First-principles data

| Compound | System | Functional | Remark | Result |
|---|---|---|---|---|
| SiOCH, modeled as methylated amorphous SiO2 with 2.8 Si-CH3 and 1.4 OH per nm² | reaction CCTBA → Co2(CO)5(C6H10)* + CO (CCTBA = dicobalt hexacarbonyl tert-butylacetylene), 1.45 nm² cell, gas at 10 Pa | transition-state theory on rev-vdW-DF2//r²SCAN+rVV10 | this method missed its lab check on sticking probabilities; from a constrained structure, not a true saddle; one patch of a glass that a learned potential made; the slab may have a lower form; with estimated vibrations | Arrhenius activation energy of the reaction from the adsorbed state (250 °C) 1.52 eV; log10 of the rate constant of the reaction from the adsorbed state in s⁻¹ (250 °C) -3.3; log10 of the reaction probability per collision (250 °C) -16.5 |
| clean Cu(111) | reaction Ru(chd)(CO)3 → Ru(CO)3* + chd* (Ru(chd)(CO)3 = tricarbonyl(1,3-cyclohexadiene)ruthenium) at a full inhibitor layer of aniline (bound by aniline → C6H6N* + ½ H2; 5.4 per nm²), 1.48 nm² cell, gas at 10 Pa | transition-state theory on optB88-vdW//r²SCAN+rVV10 | not checked against measurements; a surface atom is drawn up, over an unknown barrier; from a constrained structure, not a true saddle; with estimated vibrations | Arrhenius activation energy of the reaction from the adsorbed state (250 °C) 3.03 eV; log10 of the rate constant of the reaction from the adsorbed state in s⁻¹ (250 °C) -15.1; log10 of the reaction probability per collision (250 °C) -28.6 |
| bare W(110) | reaction [C4H10O3P]H* + MoF6 → [C4H10O3P]MoF5* + HF at a full inhibitor layer of butylphosphonic acid (bound by BuPO3H2 → PC4H10O3* + ½ H2; 5.4 per nm²), 1.48 nm² cell, gas at 10 Pa | transition-state theory on rev-vdW-DF2//r²SCAN+rVV10 | not checked against measurements; an unconfirmed saddle; each molecule is taken to wait as the bound ion; its electronic state is in doubt; the adsorbed precursor is ionized, so this holds only at about one per cell; with estimated vibrations | Arrhenius activation energy of the reaction from the adsorbed state (400 °C) 1.19 eV; log10 of the rate constant of the reaction from the adsorbed state in s⁻¹ (400 °C) 3.1 |
| OH-terminated monoclinic HfO2(-111) (2.3 terminal and 2.3 bridging OH nm⁻²) | reaction O-H* + Ru(EtCp)2 → O-Ru(EtCp)* + EtCpH (Ru(EtCp)2 = bis(ethylcyclopentadienyl)ruthenium) at a full inhibitor layer of (dimethylamino)trimethylsilane (bound by SiMe3(NMe2) + H* → SiC3H9* + C2H7N; 3.1 per nm²), less one molecule per cell,, 1.31 nm² cell, gas at 10 Pa | transition-state theory on r²SCAN+rVV10 | not checked against measurements; the reference layer relaxed to a lower form; with estimated vibrations | Arrhenius activation energy of the reaction from the adsorbed state (250 °C) 2.12 eV; log10 of the prefactor of the reaction from the adsorbed state in s⁻¹ (250 °C) 13.2; log10 of the rate constant of the reaction from the adsorbed state in s⁻¹ (250 °C) -7.3; log10 of the reaction probability per collision (250 °C) -21.5 |